Within r2SCAN meta-GGA, CsCdAs(100) (P4/nmm) (9.2 Å thick) is found to have a specific surface energy of 0.37 J/m^2. barium iridate(10-10) (P63mc) (19.8 Å thick) was studied in mBEEF (remark: doubtful: it includes the strain energy of another functional's geometry), where its specific surface energy equals 0.48 J/m^2. Within r2SCAN meta-GGA, Sc2AsS(10-10) (R-3m) (10.8 Å thick) is found to have a specific surface energy of 1.60 J/m^2. Within PET-OMat-S (machine-learned potential), the (001) surface of YRuSn2 (Cmcm) (3.7 Å film) is found to have a specific surface energy of 1.14 J/m^2.